DFT results

Q: What does LDA give for 2L BN (parallel, Ab/Bc) (under a vertical pressure of 2 GPa, sites lettered from the bottom, anions in capitals) (remark: not checked against measurements)?
A: The d_int (distance between the layers' facing atomic planes) is 3.066 Å, the electrostatic potential difference (vacuum above minus vacuum below) is 220.6 mV, the rigid-layer shear (C) mode frequency is 47.3 cm-1, the interlayer breathing mode frequency in the rigid-layer approximation is 112.5 cm-1 and the ΔV (electrostatic potential averaged over atomic sites, top layer − bottom layer) is 214.4 mV.

Q: What does ωB97M-V//r2SCAN+rVV10 give for Cr(CO)6 on Si(100)-(2×1) with each dimer atom capped by a single Cl (coverage 0.85 per nm², intact) (remark: not checked against measurements)?
A: The energy of adsorption, negative when adsorption is favorable is -0.35 eV.

Q: What does PBEsol give for wurtzite Zn0.67Mg0.33O with Y on 4.17% of the cation sites and compensating vacancies on 2.08% of the cation sites (stress-free, one quasi-random Zn29Mg16Y2O48 cell) (remark: the same calculation in r2SCAN+rVV10 missed its lab check)?
A: The εxx^∞ (x ⊥ c) is 4.01 and the high-frequency dielectric constant parallel to the c axis is 4.11.

Task: estimate the r²SCAN result for an O atom (bonded to 3 In; 2.96 Å from the defect) at interstitial H (charge +1; as a hydroxyl; nearest metals In at 2.9 Å, In at 2.9 Å, In at 2.9 Å, In at 3.1 Å and In at 3.1 Å) in In2O3 in the amorphous state (remark: such values missed their lab check; a learned potential made the glass).
Answer: C_Q(¹⁷O) 5.86 MHz and EFG asymmetry parameter η 0.54